DFT results

Formula; Case; Theory; Remark; Shortest bond length Hf-O [Å]; Longest bond length Hf-O [Å]; Bond length Hf-I (to the adsorbate) [Å]
bare monoclinic HfO2(-111); "surface Hf atom (bonded to 6 O, and to I of the adsorbate; 1.3 Å below the adsorbate-free surface's top heavy atom; one of 4 alike) beside reacted SiI4 (split into I3Si (on Hf and O) and I (on Hf)), coverage 0.76 per nm²"; r2SCAN+rVV10; other products may be lower; 2.07; 2.21; 2.94